First-principles data

According to LAK ΔSCF on r2SCAN geometries, an O atom (of a hydroxyl; neighbours Ga at 1.91 Å (which has 6 O), Ga at 2.13 Å (4 O), Ga at 2.18 Å (5 O); H at 0.978 Å; 0.98 Å from the defect) at interstitial H (charge -1; as a hydroxyl; nearest metals Ga at 2.2 Å, Ga at 2.3 Å, Ga at 2.3 Å, Ga at 2.6 Å and Ga at 2.7 Å) in amorphous InGaO_x (In/Ga = 1/5) (remark: a learned potential made the glass; metals trap two of the electrons, and in HSE06 such forms are almost never as stable as charge +1; includes a lasting rearrangement of the glass; without the cell's charged background, about 0.2 eV higher per unit of positive charge) has an O 1s chemical shift in binding energy, referenced to the average of all O sites in the defect-free film of 0.40 eV. At the PBEsol ΔSCF on HSE06 geometries level, an O atom (bonded to 2 Hf at 1.92 to 1.97 Å with an angle of 109°; 3.2 Å from the defect's centre; 0.3 Å into the monoclinic HfO2 from the interface) at an O vacancy (charge -2; 3.5 Å into the monoclinic HfO2 from the interface) in a stack of layer of (001)-oriented m-HfO2 with an amorphous SiO2 underlayer (remark: atoms' shifts narrowly missed their lab check; one small model of the interface) shows a ΔBE of O 1s (reference: mean line inside monoclinic HfO2, defect absent) of -1.59 eV, an initial-state contribution to the O 1s core-level shift relative to the average line inside defect-free monoclinic HfO2 of -1.31 eV and a final-state (screening) contribution to the O 1s binding-energy shift with respect to the mean peak position inside the monoclinic HfO2 without the defect of -0.28 eV. According to PBEsol ΔSCF on r2SCAN+rVV10 geometries, an O atom (in O4Ru; bonded to Ru, and to C of the surface) of reacted RuO4 (turned into CH3O4Ru (with CH3 from the slab, on Si)) on α-cristobalite SiO2(101) surface with 4.9 Si-CH3 groups per nm² (surface coverage 0.61 nm⁻²) (remark: not checked against measurements; other products may be lower; less sure, as electrons probably drifted into a level that the hole pulls down) has an O 1s XPS chemical shift referenced to the O atom bonded to Ru in the free RuO4 molecule of -1.67 eV. According to r2SCAN ΔSCF, an O atom (of a hydroxyl; neighbours Zn at 2.02 Å (which has 4 O), Zn at 2.08 Å (4 O), In at 2.46 Å (5 O); H at 0.989 Å; 0.99 Å from the defect) at interstitial H (charge +1; as a hydroxyl; nearest metals Zn at 2.2 Å, Zn at 2.4 Å, Ga at 2.4 Å, In at 2.7 Å and Zn at 2.8 Å) in amorphous In-Ga-Zn oxide (In:Ga:Zn = 1:3:6) (remark: a learned potential made the glass; without the cell's charged background, about 0.2 eV higher per unit of positive charge) has an O 1s chemical shift in binding energy, referenced to the average of all O sites in the defect-free film of 1.36 eV. At the HSE06 ΔSCF level, an O atom (bonded to 2 Si at 1.64 to 1.65 Å with an angle of 139°; 2.1 Å from the defect's centre; 1.1 Å into the amorphous SiO2 from the interface) at a Si vacancy (charge -2; 0.7 Å into the 4H-SiC from the interface) in a stack of 4H-SiC(11-20) with an overlayer of SiO2 (remark: atoms' shifts narrowly missed their lab check; one small model of the interface; atoms move off their sites; not converged with the cell's size) shows an E_B − ⟨E_B⟩ for O 1s (average taken inside the amorphous SiO2 without the defect) of -1.46 eV. According to LAK ΔSCF on r2SCAN geometries, an O atom (neighbours Ga at 1.92 Å (which has 5 O), In at 2.06 Å (5 O), In at 2.12 Å (5 O); 2.67 Å from the defect) at interstitial H (charge -1; as H on metal; nearest metals Zn at 1.7 Å, In at 1.8 Å, In at 2.6 Å, In at 3.3 Å and Ga at 3.7 Å) in a-In–Ga–Zn–O with cation ratio In:Ga:Zn = 3:2:1 (remark: not checked against measurements; a learned potential made the glass; usually not the lowest form at this charge; without the cell's charged background, about 0.2 eV higher per unit of positive charge) has an O 1s chemical shift in binding energy, referenced to the average of all O sites in the defect-free film of -0.55 eV. According to HSE06 ΔSCF on r2SCAN geometries, an O(P)-H(i) pair in zinc-blende GaP (F-43m, no. 216) (charge 0, atom: O with 3 Ga at 1.98 to 1.99 Å, part of the defect) (remark: such values missed their lab check; one k-point can split like atoms by about 0.3 eV) has an O 1s core-level shift with respect to O_P in the +1 charge state of -0.64 eV. At the HSE06 ΔSCF on HSE06+D3(BJ) geometries level, an O atom (bonded to 1 H at 0.99 Å and 3 Hf at 2.27 to 2.29 Å; bonded to the added H; 5.0 Å into the amorphous HfO2 from the interface) at interstitial H (charge +1; 5.4 Å into the amorphous HfO2 from the interface) in a stack of 1L MoS2 covered by amorphous HfO2 (remark: atoms' shifts narrowly missed their lab check; one small model of the interface) shows an O 1s binding energy shift with respect to the same atom without the defect of 2.16 eV. At the LAK ΔSCF on r2SCAN geometries level, an O atom (of a hydroxyl; neighbours Zn at 1.88 Å (which has 4 O), Zn at 1.97 Å (5 O); H at 0.972 Å; 0.97 Å from the defect) at interstitial H (charge +1; as a hydroxyl; nearest metals Zn at 2.3 Å, Zn at 2.5 Å, Zn at 2.8 Å, Ga at 3.1 Å and Zn at 3.1 Å) in amorphous In-Ga-Zn oxide (In:Ga:Zn = 3:1:2) (remark: a learned potential made the glass; without the cell's charged background, about 0.2 eV higher per unit of positive charge) shows an O 1s chemical shift in binding energy, referenced to the average of all O sites in the defect-free film of 1.53 eV. At the HSE06 ΔSCF on r2SCAN geometries level, Mg on Sc's site next to Zr on Sc's site in cubic Sc2O3 (Ia-3) (charge 0, on the Sc site with 6 O at 2.12 Å and the Sc site with 6 O at 2.08 to 2.16 Å, atom: O with 1 Zr at 2.05 Å, 2 Sc at 2.10 to 2.17 Å and 1 Mg at 2.17 Å, 2.1 Å from the defect) (remark: such values missed their lab check) shows an O 1s binding energy shift with respect to the pristine bulk of 0.16 eV. According to HSE06 ΔSCF, an O atom (bonded to 1 In at 2.00 Å, 1 Hf at 2.00 Å and 1 Zn at 2.04 Å; bonded to the added In; 1.2 Å into the amorphous HfO2 from the interface) at In on Hf's site (charge -1; 0.6 Å into the amorphous HfO2 from the interface) in a stack of a-HfO2/a-InGaZn4O7 stack (remark: atoms' shifts narrowly missed their lab check; one small model of the interface) has an O 1s binding energy shift with respect to the same atom without the defect of -0.41 eV. According to r2SCAN ΔSCF, an O atom (bonded to 2 Zr at 1.91 to 2.05 Å with an angle of 139°; 1.6 Å from the defect's centre; 2.6 Å into the monoclinic ZrO2(010) from the electrode's outer plane) at an O vacancy (4.2 Å into the monoclinic ZrO2(010) from the electrode's outer plane) in a stack of monoclinic ZrO2(010) slab contacted on both sides by TiN(001), with a surplus of 5.5 O atoms nm⁻² (remark: atoms' shifts narrowly missed their lab check; one small model of the interface) has an O 1s binding energy shift with respect to the same atom without the defect of 0.58 eV. According to HSE06 ΔSCF, an O atom (bonded to 1 H at 0.97 Å, 1 Ga at 1.94 Å, 1 Zn at 2.06 Å and 1 In at 2.29 Å; bonded to the added H; 5.5 Å into the amorphous InGaZnO4 from the interface) at an O vacancy with added 2 H (charge +2; 5.1 Å into the amorphous InGaZnO4 from the interface) in a stack of a-HfO2/a-InGaZnO4 stack (remark: atoms' shifts narrowly missed their lab check; one small model of the interface; includes a wider rearrangement of the stack; the passivant doesn't stay bonded at the defect) has an O 1s binding energy shift with respect to the same atom without the defect of 2.63 eV. At the HSE06 ΔSCF on r2SCAN geometries level, an O atom (of a hydroxyl; neighbours Zn at 2.06 Å (which has 5 O), Zn at 2.14 Å (6 O), In at 2.18 Å (6 O); H at 0.972 Å; 0.97 Å from the defect) at interstitial H (charge +1; as a hydroxyl; nearest metals Zn at 2.5 Å, Zn at 2.5 Å, Zn at 2.5 Å, In at 2.7 Å and In at 2.8 Å) in amorphous InZnO_x (In/Zn = 1/1) (remark: a learned potential made the glass; includes a lasting rearrangement of the glass; without the cell's charged background, about 0.2 eV higher per unit of positive charge) shows an O 1s chemical shift in binding energy, referenced to the average of all O sites in the defect-free film of 1.68 eV. According to PBEsol ΔSCF on r2SCAN+rVV10 geometries, an O atom (bonded to 3 Ta of the surface; one of 2 alike) of reacted O2 (split into 2 × O (on Ta)) on clean Ta(110) (surface coverage 0.81 nm⁻²) (remark: not checked against measurements; other products may be lower) has a XPS chemical shift of O 1s vs. O bonded to 2 H in H2O(g) (adsorbate-free surface work function added) of -4.21 eV. At the RPBE ΔSCF on r2SCAN+rVV10 geometries level, an O atom (bonded to C; one of 2 alike) of intact adsorbed CoCp(CO)2 on clean Al(111) (surface coverage 0.91 nm⁻²) (remark: not checked against measurements; partly dissociated, with a bond stretched by over 18%) shows a ΔE_B(O 1s) + Φ(adsorbate-free surface), relative to gaseous (C5H5)Co(CO)2, O bonded to C of -2.47 eV. According to HSE06 ΔSCF on r2SCAN geometries, S on O's site next to a vacancy of O in monoclinic HfO2 (P21/c) (charge -2, on the O site with 3 Hf at 2.04 to 2.14 Å, atom: O with 4 Hf at 2.02 to 2.37 Å and 1 S at 2.54 Å, 2.5 Å from the defect) (remark: such values missed their lab check) has an O 1s core-level shift relative to the same site in the perfect crystal of -0.79 eV and an O 1s core-level binding energy shift relative to the average over O sites in the perfect crystal of -0.53 eV. According to r2SCAN ΔSCF, an O atom (of a hydroxyl; neighbours In at 2.20 Å (which has 6 O), In at 2.26 Å (3 O), In at 2.44 Å (6 O); H at 0.973 Å; 0.97 Å from the defect) at interstitial H (charge -1; as a hydroxyl; nearest metals In at 2.6 Å, In at 2.7 Å, In at 2.8 Å, In at 3.5 Å and In at 3.6 Å) in a-In2O3 (remark: a learned potential made the glass; the structure isn't a minimum in HSE06; it may ionize in a larger cell; metals trap two of the electrons, and in HSE06 such forms are almost never as stable as charge +1; includes a lasting rearrangement of the glass; without the cell's charged background, about 0.2 eV higher per unit of positive charge) has an O 1s chemical shift in binding energy, referenced to the average of all O sites in the defect-free film of 1.95 eV. At the HSE06 ΔSCF level, an O atom (bonded to 4 Al at 1.87 to 2.20 Å; 4.7 Å from the defect's centre; 4.0 Å into the amorphous Al2O3 from the interface at the C face (000-1) of 4H-SiC) at an O vacancy (charge +2; 1.8 Å into the amorphous Al2O3 from the interface at the C face (000-1) of 4H-SiC) in a stack of Al2O3 on 4H-SiC(0001) (remark: atoms' shifts narrowly missed their lab check; one small model of the interface; includes a wider rearrangement of the stack; atoms move off their sites) shows an E_B − ⟨E_B⟩ for O 1s (average taken inside the amorphous Al2O3 without the defect) of 1.75 eV. According to r2SCAN ΔSCF on HSE06 geometries, an O atom (bonded to 1 Al at 1.82 Å and 2 In at 2.09 to 2.28 Å; bonded to the added Al; 3.2 Å into the amorphous In2O3 from the interface) at Al on In's site with added H (charge +3; 4.1 Å into the amorphous In2O3 from the interface) in a stack of amorphous HfO2 on amorphous In2O3 (remark: atoms' shifts narrowly missed their lab check; one small model of the interface; includes a wider rearrangement of the stack) has an O 1s binding energy shift with respect to the same atom without the defect of 0.99 eV. At the PBEsol ΔSCF on HSE06 geometries level, an O atom (bonded to 2 Si at 1.61 to 1.62 Å with an angle of 142°; 2.9 Å from the defect's centre; 2.4 Å into the amorphous SiO2 from the interface) at an O vacancy with added Cl (charge +1; 0.4 Å into the amorphous SiO2 from the interface) in a stack of amorphous SiO2 on amorphous InGaZnO4 (model 2) (remark: atoms' shifts narrowly missed their lab check; one small model of the interface; includes a wider rearrangement of the stack; includes this model's interface dipole) shows an E_B − ⟨E_B⟩ for O 1s (average taken inside the amorphous InGaZnO4 without the defect) of 2.16 eV, an O 1s binding energy shift due to initial-state effects, relative to the line averaged over the interior of the amorphous InGaZnO4 before the defect is introduced of 0.48 eV and a final-state contribution to the O 1s core-level shift relative to the mean line inside defect-free amorphous InGaZnO4 of 1.68 eV. According to LAK ΔSCF on r2SCAN geometries, an O atom (of a hydroxyl; neighbours Ga at 1.87 Å (which has 4 O), In at 2.17 Å (5 O); H at 0.996 Å; 1.0 Å from the defect) at an O vacancy holding two H (charge +2; as one H on metal and a hydroxyl; the missing O was bonded to 1 Ga and 3 Zn; nearest metals Zn at 1.9 Å, Zn at 2.0 Å, Zn at 2.3 Å, Ga at 3.1 Å and Zn at 3.4 Å) in a-In–Ga–Zn–O with cation ratio In:Ga:Zn = 2:1:3 (remark: a learned potential made the glass; without the cell's charged background, about 0.2 eV higher per unit of positive charge) has an O 1s chemical shift in binding energy, referenced to the average of all O sites in the defect-free film of 1.90 eV. At the LAK ΔSCF on r2SCAN geometries level, an O atom (neighbours Zn at 1.96 Å (which has 5 O), In at 2.11 Å (6 O), In at 2.13 Å (3 O); 3.06 Å from the defect) at an O vacancy with one H 3.6 Å away (charge -1; as H on metal; the missing O was bonded to 3 In and 1 Zn; the metals nearest to the vacant site are In at 1.7 Å, In at 2.0 Å, In at 2.3 Å, In at 3.5 Å and In at 3.9 Å) in amorphous In-Ga-Zn oxide (In:Ga:Zn = 10:1:1) (remark: not checked against measurements; a learned potential made the glass; it may ionize in a larger cell; metals trap two of the electrons, and in HSE06 such forms are almost never as stable as charge +1; without the cell's charged background, about 0.2 eV higher per unit of positive charge) shows an O 1s chemical shift in binding energy, referenced to the average of all O sites in the defect-free film of -0.36 eV. According to r2SCAN ΔSCF, an O atom (bonded to 1 Ti at 1.87 Å and 2 Hf at 2.07 to 2.27 Å; 2.0 Å from the defect's centre; 2.1 Å into the monoclinic HfO2(010) from the electrode's outer plane) at a Ti vacancy (in the electrode's outer plane) in a stack of monoclinic HfO2(010) slab contacted on both sides by TiN(001), with a surplus of 3.7 O atoms nm⁻² (remark: atoms' shifts narrowly missed their lab check; one small model of the interface; includes a wider rearrangement of the stack; atoms move off their sites; the shift's zero is unsure by a few tenths of an eV) has an O 1s binding energy minus its mean over atoms 3 to 5.5 Å from the metal in monoclinic HfO2(010) without the defect of 0.01 eV. At the HSE06 ΔSCF level, an O atom (bonded to 2 Al at 1.82 to 1.91 Å and 1 Ga at 1.95 Å; 3.6 Å from the defect's centre; 1.2 Å into the amorphous Al2O3 from the interface) at a Ga dangling bond (backed by two As and one O) with added Cl (charge 0; 0.2 Å into the GaAs from the interface) in a stack of Ga-terminated GaAs(001)/Al2O3 heterostructure (remark: atoms' shifts narrowly missed their lab check; one small model of the interface) shows an O 1s binding energy shift with respect to the same atom without the defect of -0.25 eV. According to PBEsol ΔSCF on HSE06 geometries, an O atom (bonded to 1 Al at 1.76 Å, 1 Ga at 1.81 Å and 1 Zn at 2.04 Å; 4.7 Å from the defect's centre; 0.1 Å into the amorphous InGaZnO4 from the interface) at an O vacancy (charge 0; 0.2 Å into the amorphous InGaZnO4 from the interface) in a stack of amorphous Al2O3 on amorphous InGaZnO4 (remark: atoms' shifts narrowly missed their lab check; one small model of the interface) has an O 1s binding energy shift with respect to the same atom without the defect of -0.03 eV, an initial-state term of ΔE_B(O 1s) relative to the same atom in the defect-free model of -0.07 eV and a final-state term of ΔE_B(O 1s) relative to the same atom in the defect-free model of 0.04 eV. According to LAK ΔSCF on r2SCAN geometries, an O atom (bonded to 1 Si at 1.61 Å and 1 Ru at 2.04 Å with an angle of 146°; 2.1 Å from the defect's centre; 2.0 Å into the amorphous SiO2 from the electrode's outer plane) at an O vacancy (3.8 Å into the amorphous SiO2 from the electrode's outer plane) in a stack of amorphous SiO2 sandwiched between Ru(0001) electrodes with 1.1 additional O atoms/nm² (remark: atoms' shifts narrowly missed their lab check; one small model of the interface) has an O 1s binding energy shift with respect to the same atom without the defect of -0.67 eV. According to HSE06 ΔSCF on r2SCAN geometries, an O atom (neighbours In at 2.09 Å (which has 5 O), In at 2.16 Å (6 O), In at 2.21 Å (5 O); 2.58 Å from the defect) at interstitial H (charge -1; as H on metal; nearest metals In at 1.7 Å, In at 2.0 Å, In at 3.0 Å, In at 3.3 Å and In at 3.4 Å) in amorphous In-Ga oxide (In:Ga = 3:1) (remark: not checked against measurements; a learned potential made the glass; usually not the lowest form at this charge; without the cell's charged background, about 0.2 eV higher per unit of positive charge) has an O 1s chemical shift in binding energy, referenced to the average of all O sites in the defect-free film of -0.24 eV. According to HSE06 ΔSCF on r2SCAN+rVV10 geometries, an O atom (bonded to H and C; donating an H bond to O) of intact adsorbed HCOOH on hydroxylated (010) surface of β-Ga2O3 with OH densities of 5.8 nm⁻² (terminal) and 5.8 nm⁻² (bridging) (surface coverage 0.73 nm⁻²) (remark: not checked against measurements; partly dissociated, with a bond stretched by over 18%; at best metastable, as a reacted form is lower) has a ΔBE(O 1s) vs. O bonded to H and C in HCOOH(g) of -2.47 eV. According to HSE06 ΔSCF on r2SCAN geometries, an O atom (neighbours Ga at 1.87 Å (which has 4 O), Ga at 1.94 Å (5 O), In at 2.29 Å (6 O)) in a-In–Ga–Zn–O with cation ratio In:Ga:Zn = 2:3:1 (pristine, quenched model 5) (remark: not checked against measurements; a learned potential made the glass) has an O 1s chemical shift in binding energy, referenced to the average of all O sites in the defect-free film of -0.22 eV. At the r2SCAN ΔSCF level, an O atom (neighbours Ga at 1.84 Å (which has 4 O), In at 2.03 Å (4 O), In at 2.23 Å (4 O); 3.54 Å from the defect) at an O vacancy (charge 0; the missing O was bonded to 1 In and 2 Ga; nearest metals In at 1.6 Å, Ga at 1.7 Å, Ga at 2.4 Å, Ga at 3.2 Å and Ga at 3.7 Å) in amorphous InGaO_x (In/Ga = 1/2) (remark: not checked against measurements; a learned potential made the glass) shows an O 1s chemical shift in binding energy, referenced to the average of all O sites in the defect-free film of -0.06 eV. According to LAK ΔSCF on r2SCAN geometries, an O atom (of a hydroxyl; neighbours Zn at 2.04 Å (which has 4 O), Zn at 2.06 Å (4 O), Zn at 2.09 Å (4 O); H at 0.977 Å; 0.98 Å from the defect) at interstitial H (charge -1; as a hydroxyl; nearest metals Zn at 2.4 Å, Zn at 2.4 Å, Zn at 2.5 Å, Zn at 2.6 Å and Zn at 2.6 Å) in amorphous In-Zn oxide (In:Zn = 1:5) (remark: a learned potential made the glass; it may ionize in a larger cell; metals trap two of the electrons, and in HSE06 such forms are almost never as stable as charge +1; includes a lasting rearrangement of the glass; without the cell's charged background, about 0.2 eV higher per unit of positive charge) has an O 1s chemical shift in binding energy, referenced to the average of all O sites in the defect-free film of 1.97 eV.